r²SCAN gives an O atom (bonded to 2 Ga and 1 Zn; 3.73 Å from the defect) at interstitial H (charge -1; as H on metal; nearest metals Ga at 1.8 Å, Zn at 1.8 Å, Zn at 2.0 Å, Ga at 2.7 Å and In at 3.5 Å) in amorphous InGaZnO4 (cooled at 270 K/ps) (remark: such values missed their lab check; a learned potential made the glass; usually not the lowest form at this charge) a ¹⁷O quadrupolar coupling constant C_Q of 5.23 MHz and a quadrupolar asymmetry of 0.65.